First-principles data

An O atom (bonded to 1 In and 3 Zn at 1.90 to 2.32 Å) in a-InGaZnO₄ (cooling rate 3 K/ps) (defect-free, quenched sample 3) was studied in HSE06 on r2SCAN geometries (remark: such values missed their lab check; a learned potential made the glass), where its quadrupole coupling C_Q of ¹⁷O equals -1.48 MHz.